Computed values

We ran PBEsol ΔSCF on r2SCAN+rVV10 geometries on a surface O atom (bonded to 2 Al, and to Al of the adsorbate; accepting an H bond from O; level with the adsorbate-free surface's top heavy atom) beside the adsorbed product of the step O-AlMe2* + O → O-AlMe(CH2)* + OH (earlier: AlMe3 monomer binds at O-H and loses Me as CH4) on hydroxylated α-Al2O3(0001) slab carrying 15.3 bridging OH groups per square nanometer of surface (coverage 0.73 per nm²) (remark: its lab check passed, but had no case like this; the product may have lower forms) and found that its O 1s core ionization energy (relative to the vacuum level of the surface with no adsorbate, calibrated using one experimental peak) is 534.20 eV and its O 1s core-level shift with respect to the substrate line is -0.15 eV.